First-principles data

monoclinic Rb2CdNp3S8 in Cm
functional: r2SCAN+rVV10 shifted to the HSE06 gap
theoretical onset above band gap: 0.08 eV
onset of direct absorption at 10 per μm: 2.89 eV
direct absorption at 589 nm: 0.00 per μm
efficiency of an ideal solar cell 0.5 μm thick by direct absorption: 13.4 %

Pa2MgSb2N2 in C2/m
functional: r2SCAN shifted to the HSE06 gap
theoretical onset above band gap: 0.29 eV
onset of direct absorption at 10 per μm: 1.05 eV
direct absorption at 589 nm: 49 per μm
efficiency of an ideal solar cell 0.5 μm thick by direct absorption: 9.6 %

Rb2PbCd2Te4 in C2/m
functional: r2SCAN shifted to the HSE06 gap + SOC
theoretical onset above band gap: 0.25 eV
onset of direct absorption at 10 per μm: 2.41 eV
direct absorption at 589 nm: 3.0 per μm
efficiency of an ideal solar cell 0.5 μm thick by direct absorption: 21.6 %

monoclinic Rb2NbSe2S in C2/m
functional: r2SCAN+rVV10 shifted to the HSE06 gap
theoretical onset above band gap: 0.27 eV
onset of direct absorption at 10 per μm: 3.36 eV
direct absorption at 589 nm: 1.9 per μm
efficiency of an ideal solar cell 0.5 μm thick by direct absorption: 14.5 %

beta-PdCl2 in R-3
functional: r2SCAN+rVV10 shifted to the HSE06 gap
theoretical onset above band gap: 0.15 eV
onset of direct absorption at 10 per μm: 2.76 eV
direct absorption at 589 nm: 0.00 per μm
efficiency of an ideal solar cell 0.5 μm thick by direct absorption: 8.9 %

orthorhombic CsPmCdTe3 in Cmcm
functional: r2SCAN+rVV10 shifted to the HSE06 gap
remark: 4f levels left out
theoretical onset above band gap: 0.14 eV
onset of direct absorption at 10 per μm: 2.77 eV
direct absorption at 589 nm: 0.00 per μm
efficiency of an ideal solar cell 0.5 μm thick by direct absorption: 15.4 %

trigonal AlVWO6 in P-31c
functional: r2SCAN+U shifted to the HSE06 gap
theoretical onset above band gap: 0.24 eV
onset of direct absorption at 10 per μm: 3.45 eV
direct absorption at 589 nm: 0.00 per μm
efficiency of an ideal solar cell 0.5 μm thick by direct absorption: 5.4 %

Li4PaSe4 in C2/m
functional: r2SCAN shifted to the HSE06 gap
theoretical onset above band gap: 0.36 eV
onset of direct absorption at 10 per μm: 4.95 eV
direct absorption at 589 nm: 0.00 per μm
efficiency of an ideal solar cell 0.5 μm thick by direct absorption: 3.4 %